Computed values

DFT-PBEsol run on rhombohedral SrB2MnO6 (#148), neutral strontium monovacancy (V_Sr), 40-atom cell, from the pure elements finished: formation energy E_f = 9.71 eV
DFT-r2SCAN run on Ti3SiO8 (Cm), neutral O vacancy (site 3 of 8), 36-atom cell, from the pure elements (remark: doubtful) finished: formation energy E_f = 6.01 eV
DFT-r2SCAN run on trigonal MnPdP (#157), neutral phosphorus monovacancy (V_P) (3-fold site), 27-atom cell finished: density of electronic states g(E) within roughly 0.4 eV on either side of the Fermi level = 0.555 states/eV per atom, electron spin polarization in an energy window around E_F = -21.35 %, net spin magnetisation per cell = 28.7 Bohr magnetons, maximum atom-resolved spin moment = 3.689 Bohr magnetons
rVV10 run on orthorhombic PuCo2Si2 (#69), neutral cobalt on the plutonium site (Co_Pu), 30-atom cell, from the pure elements (remark: doubtful: it includes the strain energy of another functional's geometry) finished: formation energy E_f = 3.31 eV
DFT-r2SCAN run on orthorhombic Sc3Ir2Cu (#65) finished: volume = 16.7 A^3/atom
r2SCAN+D3(BJ) run on tetragonal ScBi7O4S8 (#107) finished: volume = 21.3 A^3/atom
PET-OMat-S (machine-learned potential) run on W3CoB3 (Cmcm), neutral B vacancy (9-fold site), 42-atom cell, from the pure elements finished: formation energy E_f = 1.34 eV
DFT-PBEsol run on tetragonal MoGaO4 (#109), (1 1 0) face, 9.2 Å film finished: density of electronic states g(E) within roughly 0.2 eV on either side of the Fermi level = 0.289 states/eV per atom, electron spin polarization in an energy window around E_F = 47.80 %, maximum atom-resolved spin moment = 0.867 Bohr magnetons
DFT (LDA) run on monoclinic Na3InSb2 (#14), antimony-site germanium (Ge_Sb) (site 3 of 4), 1 in 16 (remark: doubtful) finished: net spin magnetisation per cell = 0.334 Bohr magnetons, maximum atom-resolved spin moment = 0.045 Bohr magnetons
DFT-PBEsol run on tetragonal Co5Si (#123), (1 1 0) face, 5.4 Å film finished: density of electronic states g(E) within roughly 0.2 eV on either side of the Fermi level = 1.221 states/eV per atom, electron spin polarization in an energy window around E_F = -65.50 %, maximum atom-resolved spin moment = 1.897 Bohr magnetons
DFT-PBEsol run on tetragonal Cd3SnS4 (#123), neutral tin on the cadmium site (Sn_Cd) (site 2 of 2), 32-atom cell, from the pure elements finished: formation energy E_f = 0.32 eV
DFT-PBEsol run on tetragonal VPd6In (#123) finished: density of electronic states g(E) within roughly 0.4 eV on either side of the Fermi level = 0.746 states/eV per atom, electron spin polarization in an energy window around E_F = 10.56 %, maximum atom-resolved spin moment = 0.184 Bohr magnetons